At the r²SCAN level, NiAg in P-6m2 (remark: doubtful: it includes the strain energy of another functional's geometry) shows a formation enthalpy of 0.34 eV atom⁻¹. According to SevenNet-0 (machine-learned potential), Sn3SrTe4 in #221 has a formation enthalpy of -0.65 eV atom⁻¹. According to r²SCAN, NaLaZr2O6 in P4/mmm has a formation enthalpy of -3.48 eV atom⁻¹. At the PBE+U level, Mn4SiO7 in P63 shows a formation enthalpy of -2.32 eV atom⁻¹. According to GGA-PBE, CrSi2 in #225 has a formation enthalpy of 0.18 eV atom⁻¹. As measured, CrSi2 (P6222) has a formation enthalpy of -80 kJ/mol (298 K). According to GGA-PBEsol, Sr2ScNbO6 in I4/m has a formation enthalpy of -3.23 eV atom⁻¹. At the GGA-PBEsol level, a nanosheet of BiTeCl shows a formation enthalpy of -0.40 eV atom⁻¹. According to revPBE, Sn3Ge3Si4 in Imm2 (remark: doubtful: it includes the strain energy of another functional's geometry) has a formation enthalpy of 0.13 eV atom⁻¹. According to GGA-PBEsol, Pb3ZrTi2O9 in P4mm has a formation enthalpy of -2.46 eV atom⁻¹. According to GGA-PBE, NiFeC2O6 in #148 (remark: not the ground state) has a formation enthalpy of -1.18 eV atom⁻¹. At the PET-OMat-S (machine-learned potential) level, Sn2Ge2Se3Te in #47 shows a formation enthalpy of -0.24 eV atom⁻¹. According to rSCAN, Pd2IrTiSi4 in #6 (remark: doubtful: it includes the strain energy of another functional's geometry) has a formation enthalpy of -0.42 eV atom⁻¹.